DFT results

## Au3 In3 Ni3 Pd1 (P3m1)
DFT (PBEsol) results
density of states within about 0.4 eV of the Fermi level: 0.535 states/eV per atom

## Cu2 Mn1 Pt1 (P4/mmm), neutral manganese on the platinum site, 32-atom supercell, elemental reference states
DFT (PBEsol) results
defect formation energy: 1.8 eV

## As3 Sc8 Se4 (C2/m), substitutional tin on the arsenic site (site 2 of 2), on 1 of 6 sublattice sites
HSEsol results
density of states within about 0.4 eV of the Fermi level: 0.364 states/eV per atom

## V2RhC (R3m), (11-20) surface, 5.7 Å film
BEEF-vdW results
work function: 4.3 eV

## Cu4InSb (F-43m), neutral Sb-on-Cu antisite, 24-atom cell, from the pure elements
HSE06 hybrid DFT results
remark: doubtful: it includes the strain energy of another functional's geometry
defect formation energy: 1.3 eV

## C1 P1 Ru2 Y1 (Cmcm), (100) slab, 7.5 Å thick layer
HSE06 hybrid DFT results
remark: doubtful: it includes the strain energy of another functional's geometry
surface energy: 2.3 J/m²

## HgZn2Te3 (P3m1), (11-20) surface, 6.6 Å film
DFT-LDA results
electron affinity: 3.8 eV

## dicobalt carbide (Co2C) (Pnnm), (001) slab, 5.7 Å thick layer
DFT (PBEsol) results
density of states within about 0.2 eV of the Fermi level: 1.284 states/eV per atom
spin polarisation near the Fermi level: -55.90 %
largest spin moment on one atom: 1.009 μB